With hybrid DFT (HSE06), we obtain for a missing La atom (VLa) in AgLaOTe in P4/nmm a (-1/0) level relative to the valence band maximum of 0.03 eV, a (-1/0) level's depth below the conduction band minimum of 2.37 eV, a (-2/-1) level relative to the valence band maximum of 0.10 eV, a (-2/-1) level's depth below the conduction band minimum of 2.30 eV, a (-3/-2) level relative to the valence band maximum of 0.23 eV and a (-3/-2) level's depth below the conduction band minimum of 2.17 eV. Calculations on F on O's site in Li2HPO3·H2O in P21/c (site 4e at 0.26 0.14 0.25) with r2SCAN+rVV10 with HSE06 band edges yield a (-1/+1) level relative to the valence band maximum of 3.81 eV and a (-1/+1) level's depth below the conduction band minimum of 4.10 eV.